Computed values

Within PET-OMat-S (machine-learned potential), Cr4Ga in I4/m is found to have an atomic volume of 12.0 A^3/atom.

Within PET-OMat-S (machine-learned potential), the Au-Ag-Cd-In compound Au4Ag3CdIn in P-1 (P-1 configuration, 67% heteroatomic pairs) is found to have an atomic volume of 18.6 A^3/atom.